Computed values

[DFT-r2SCAN] rubidium tetratitanate (space group C2/m): modulus of rigidity = 37.0 GPa, modulus of elasticity = 95.3 GPa, Poisson ratio = 0.29, density = 4.01 g/cm³, bulk modulus B = 66.0 GPa, universal elastic anisotropy (A_U) = 2.6